Simulation summary

According to rev-vdW-DF2, SbAsTe3 (R3m) has a density of 6.33 g/cm³ and a formation energy with respect to competing phases of 7 meV/atom.
At the DFT-r2SCAN level, ScTaGe₄ (Amm2, No. 38) shows a density of 8.25 g/cm³, a formation energy with respect to competing phases of 108 meV/atom, a crystal binding energy relative to isolated atoms of 4.92 eV atom⁻¹ and a density of states at the Fermi energy of 0.21 per eV per atom.
At the DFT-r2SCAN level, Cu2CdGe4S10 (I-42d) shows a density of 3.86 g/cm³, a formation energy with respect to competing phases of 31 meV/atom and a crystal binding energy relative to isolated atoms of 3.58 eV atom⁻¹.
According to DFT-r2SCAN, NH₄Cd₂ClF₄ (Pnma, No. 62) has a density of 4.25 g/cm³, a formation energy with respect to competing phases of 12 meV/atom and a crystal binding energy relative to isolated atoms of 3.32 eV atom⁻¹.
According to DFT-r2SCAN, LiBaSrOsO₆ (F4̄3m, No. 216) has a density of 6.79 g/cm³, a formation energy with respect to competing phases of 12 meV/atom and a crystal binding energy relative to isolated atoms of 5.27 eV atom⁻¹.
According to DFT-r2SCAN, La₂O₃ (R3̄c, No. 167) has a density of 6.14 g/cm³, a formation energy with respect to competing phases of 51 meV/atom and a crystal binding energy relative to isolated atoms of 6.91 eV atom⁻¹. Experiment gives La2O3 (P-3m1) a density of 6.51 g/cm³ (theoretical full density) and a cohesive energy of 7.0141 eV per atom (0 K).
At the DFT-r2SCAN level, NaBiS₂ (Ccc2, No. 37) shows a density of 5.14 g/cm³, a formation energy with respect to competing phases of 9 meV/atom and a crystal binding energy relative to isolated atoms of 3.19 eV atom⁻¹.
According to r2SCAN+rVV10, GaBrCl2 (Fddd) has a density of 3.82 g/cm³, a formation energy with respect to competing phases of 20 meV/atom and a crystal binding energy relative to isolated atoms of 2.95 eV atom⁻¹.
At the DFT-r2SCAN level, Ti₃Ge₂C₂ (R3̄m, No. 166) shows a density of 5.66 g/cm³, a crystal binding energy relative to isolated atoms of 5.99 eV atom⁻¹ and a density of states at the Fermi energy of 0.29 per eV per atom.
At the r2SCAN+rVV10 level, TiTaCo₂SiP (P4̄m2, No. 115) shows a density of 8.11 g/cm³ and a crystal binding energy relative to isolated atoms of 6.05 eV atom⁻¹.
At the DFT-r2SCAN level, KTi₁₇Ta₃C₁₄O₁₀ (P3̄m1, No. 164) shows a density of 5.37 g/cm³, a formation energy with respect to competing phases of 55 meV/atom, a crystal binding energy relative to isolated atoms of 7.06 eV atom⁻¹ and a density of states at the Fermi energy of 0.26 per eV per atom.
According to DFT-r2SCAN, MgZn₂In₄Al₃SnSbN₁₂ (P1, No. 1) has a density of 5.80 g/cm³, a formation energy with respect to competing phases of 44 meV/atom and a crystal binding energy relative to isolated atoms of 4.18 eV atom⁻¹.
At the DFT-r2SCAN level, YGa₃ (P6₃/mmc, No. 194) shows a density of 6.44 g/cm³, a formation energy with respect to competing phases of 8 meV/atom and a density of states at the Fermi energy of 0.25 per eV per atom.
At the DFT-r2SCAN level, Y₃AgCu₂Se₆ (P31m, No. 157) shows a density of 5.59 g/cm³, a formation energy with respect to competing phases of 25 meV/atom and a crystal binding energy relative to isolated atoms of 4.60 eV atom⁻¹.
According to DFT-r2SCAN, Na2HfP2 (P-3m1) has a density of 4.54 g/cm³, a formation energy with respect to competing phases of 115 meV/atom and a crystal binding energy relative to isolated atoms of 3.83 eV atom⁻¹.
According to DFT-r2SCAN, Be4TiN4 (P2/c) has a density of 3.27 g/cm³, a formation energy with respect to competing phases of 146 meV/atom and a crystal binding energy relative to isolated atoms of 5.52 eV atom⁻¹.
At the DFT-r2SCAN level, Zr2PbN (P63/mmc) shows a density of 9.36 g/cm³, a formation energy with respect to competing phases of 44 meV/atom, a crystal binding energy relative to isolated atoms of 5.85 eV atom⁻¹ and a density of states at the Fermi energy of 0.46 per eV per atom.
At the DFT-r2SCAN level, NaAlO₂ (Pna2₁, No. 33) shows a density of 2.77 g/cm³, a formation energy with respect to competing phases of -107 meV/atom and a crystal binding energy relative to isolated atoms of 5.40 eV atom⁻¹. Experiment gives it a density of 2.693 g/cm³ (β).
At the DFT-r2SCAN level, corundum-type In2O3 (R-3c) shows a density of 7.22 g/cm³, a formation energy with respect to competing phases of 21 meV/atom and a crystal binding energy relative to isolated atoms of 4.47 eV atom⁻¹. As measured, it has a density of 7.31 g/cm³ (rhombohedral). As measured, In2O3 (Ia-3) has a cohesive energy of 4.49 eV per atom.
According to DFT-r2SCAN, HeNi4P12 (Im-3) has a density of 4.26 g/cm³, a crystal binding energy relative to isolated atoms of 3.79 eV atom⁻¹ and a density of states at the Fermi energy of 0.443 per eV per atom.
According to r2SCAN+rVV10, rock-salt RbF (Fm3̄m, No. 225) has a density of 3.98 g/cm³, a formation energy with respect to competing phases of -546 meV/atom and a crystal binding energy relative to isolated atoms of 3.78 eV atom⁻¹. In experiments on RbF (Fm-3m), the density is 3.86 g/cm³ (halite type) and the cohesive energy is 717 kJ/mol, or 3.72 eV per atom (heats of formation).
At the r2SCAN+rVV10 level, KCa₁₅Sb₈ (P4mm, No. 99) shows a density of 3.53 g/cm³, a formation energy with respect to competing phases of 40 meV/atom, a crystal binding energy relative to isolated atoms of 3.38 eV atom⁻¹ and a density of states at the Fermi energy of 0.12 per eV per atom.
According to r2SCAN+rVV10, W₃Te₂S₄ (C2/c, No. 15) has a density of 8.22 g/cm³, a formation energy with respect to competing phases of 27 meV/atom and a crystal binding energy relative to isolated atoms of 5.35 eV atom⁻¹.
At the DFT-r2SCAN level, hexagonal Laves phase MgCo₂ shows a density of 5.97 g/cm³, a formation energy with respect to competing phases of 24 meV/atom, a crystal binding energy relative to isolated atoms of 3.70 eV atom⁻¹ and a density of states at the Fermi energy of 0.78 per eV per atom.